| formula | case | method | remark | diagonal component of the surface stress tensor along the 7.55 Å cell edge (tension positive) [N/m] | surface stress perpendicular to the 7.55 Å cell edge (tensile positive) [N/m] | shear surface stress along the 7.55 Å cell edge (absolute value) [N/m] |
|---|---|---|---|---|---|---|
| anatase TiO₂ (100) (bulk I41/amd, free-standing slab, 8 cation layers) | 2 by 1 cell, each surface having taken up 7 H₂O for every 72 Å² | r2SCAN+rVV10 | not checked against measurements | 0.92 | 0.98 | 0.00 |